{"formula": "3C-SiC", "sg": "F-43m", "case": "O on C's site next to a vacancy of Si, 3C polytype, charge -1, spin 1/2, about Cs symmetry, nucleus: C with 4 Si at 1.88 to 1.91 Å, 2.93 Å from the atom with the most spin", "xc": "DD-PBE0 on HSE06 geometries", "isotropic ¹³C hyperfine coupling constant [MHz]": 14.8, "axial component b of the carbon-13 hyperfine tensor (A∥ = a + 2b) [MHz]": 3.36, "integrated spin magnetization in the atom's Voronoi volume [electrons]": 0.031}